{"compound": "In₆Er₇Tl₃O₂₄", "space_group": "R3̄", "method": "r2SCAN", "theoretical density [g cm⁻³]": 8.48, "ΔE vs. competing phases [meV atom⁻¹]": 33}
{"compound": "Ag3In8Ga", "space_group": "I4/mmm", "method": "r2SCAN", "theoretical density [g cm⁻³]": 7.48, "ΔE vs. competing phases [meV atom⁻¹]": -4, "cohesive energy per atom [eV/atom]": 2.61, "total density of states (TDOS) at EF [per eV per atom]": 0.33}
{"compound": "Pd₃GeO₈", "space_group": "R3̄m", "method": "r2SCAN", "theoretical density [g cm⁻³]": 5.76, "ΔE vs. competing phases [meV atom⁻¹]": 45, "cohesive energy per atom [eV/atom]": 3.99}
{"compound": "Sc₂Lu₃Ge₃", "space_group": "P6₃/mcm", "method": "r2SCAN", "theoretical density [g cm⁻³]": 8.02, "cohesive energy per atom [eV/atom]": 4.99, "total density of states (TDOS) at EF [per eV per atom]": 0.514}
{"compound": "TaZrB₄", "space_group": "Immm", "method": "r2SCAN", "theoretical density [g cm⁻³]": 9.05, "ΔE vs. competing phases [meV atom⁻¹]": 26, "cohesive energy per atom [eV/atom]": 7.28, "total density of states (TDOS) at EF [per eV per atom]": 0.22}
{"compound": "Tc₂Re₃Mo₃Zr₄", "space_group": "P6̄m2", "method": "PBEsol", "theoretical density [g cm⁻³]": 11.28, "ΔE vs. competing phases [meV atom⁻¹]": 26, "total density of states (TDOS) at EF [per eV per atom]": 1.07}
{"compound": "ScRhTe", "space_group": "F-43m", "method": "r2SCAN+rVV10", "theoretical density [g cm⁻³]": 7.47, "ΔE vs. competing phases [meV atom⁻¹]": -77, "cohesive energy per atom [eV/atom]": 5.35}
{"compound": "CsSbTe₄", "space_group": "P2₁/c", "method": "r2SCAN+rVV10", "theoretical density [g cm⁻³]": 5.36, "ΔE vs. competing phases [meV atom⁻¹]": 53, "cohesive energy per atom [eV/atom]": 2.65}
{"compound": "VHfO₃", "space_group": "R3̄", "method": "r2SCAN+U", "theoretical density [g cm⁻³]": 7.78, "ΔE vs. competing phases [meV atom⁻¹]": 61}
{"compound": "Ta₃AlO₆", "space_group": "P6₃22", "method": "r2SCAN", "theoretical density [g cm⁻³]": 10.13, "ΔE vs. competing phases [meV atom⁻¹]": 127, "cohesive energy per atom [eV/atom]": 7.10}
{"compound": "MoVKO₆", "space_group": "Cc", "method": "r2SCAN", "theoretical density [g cm⁻³]": 3.51, "ΔE vs. competing phases [meV atom⁻¹]": 24, "cohesive energy per atom [eV/atom]": 5.44}
{"compound": "Y2Ir3Ge5", "space_group": "Ibam", "method": "r2SCAN", "theoretical density [g cm⁻³]": 10.34, "ΔE vs. competing phases [meV atom⁻¹]": -2, "cohesive energy per atom [eV/atom]": 5.68, "total density of states (TDOS) at EF [per eV per atom]": 0.34}
{"compound": "pyrite-type GeN₂", "space_group": "Pa3̄", "method": "r2SCAN", "theoretical density [g cm⁻³]": 6.53, "ΔE vs. competing phases [meV atom⁻¹]": 325, "cohesive energy per atom [eV/atom]": 4.29}
{"compound": "VAu₂CuTe₄", "space_group": "P4̄2m", "method": "r2SCAN", "theoretical density [g cm⁻³]": 7.35, "ΔE vs. competing phases [meV atom⁻¹]": 34, "cohesive energy per atom [eV/atom]": 3.30}
{"compound": "Ti₂SiN", "space_group": "R3̄m", "method": "r2SCAN", "theoretical density [g cm⁻³]": 4.58, "ΔE vs. competing phases [meV atom⁻¹]": 181, "cohesive energy per atom [eV/atom]": 5.89, "total density of states (TDOS) at EF [per eV per atom]": 0.59}
{"compound": "V₆Ni₄Bi₂Ag₃NaO₂₄", "space_group": "C2/c", "method": "r2SCAN+U", "theoretical density [g cm⁻³]": 5.80, "ΔE vs. competing phases [meV atom⁻¹]": 16}
{"compound": "wurtzite BP", "space_group": "P63mc", "measured": "BP (F-43m): cohesive energy = 229 kcal/mol (four-coordinate structure); BP (sphalerite, F-43m): density = 2.97 g/cm³ (theoretical (X-ray) density)", "method": "r2SCAN", "theoretical density [g cm⁻³]": 2.98, "ΔE vs. competing phases [meV atom⁻¹]": 14, "cohesive energy per atom [eV/atom]": 5.25}
{"compound": "K2LiAgTeSe", "space_group": "P4/nmm", "method": "r2SCAN", "theoretical density [g cm⁻³]": 4.01, "ΔE vs. competing phases [meV atom⁻¹]": 24, "cohesive energy per atom [eV/atom]": 2.89}
{"compound": "Ga₂In₂AuAg₃Te₈", "space_group": "P4̄", "method": "r2SCAN+rVV10", "theoretical density [g cm⁻³]": 6.27, "ΔE vs. competing phases [meV atom⁻¹]": 15, "cohesive energy per atom [eV/atom]": 3.08}
{"compound": "TiCrRe2", "space_group": "Fm-3m", "method": "r2SCAN", "theoretical density [g cm⁻³]": 14.07, "ΔE vs. competing phases [meV atom⁻¹]": 132, "cohesive energy per atom [eV/atom]": 5.99, "total density of states (TDOS) at EF [per eV per atom]": 0.47}
{"compound": "Ni2InGa", "space_group": "Pmm2", "system": "no spin", "method": "r2SCAN", "theoretical density [g cm⁻³]": 8.16, "cohesive energy per atom [eV/atom]": 3.92, "total density of states (TDOS) at EF [per eV per atom]": 0.441}
{"compound": "ZnY₂Ge₃", "space_group": "P6/mmm", "method": "r2SCAN", "theoretical density [g cm⁻³]": 6.24, "ΔE vs. competing phases [meV atom⁻¹]": 105, "cohesive energy per atom [eV/atom]": 4.19, "total density of states (TDOS) at EF [per eV per atom]": 0.30}
{"compound": "ordered TaFe₂Ga₀.₅Al₀.₅", "space_group": "P4/mmm", "method": "PBEsol", "theoretical density [g cm⁻³]": 11.35, "ΔE vs. competing phases [meV atom⁻¹]": 0}
{"compound": "CrMoO3", "space_group": "R3c", "method": "r2SCAN+U", "theoretical density [g cm⁻³]": 6.00, "ΔE vs. competing phases [meV atom⁻¹]": 34}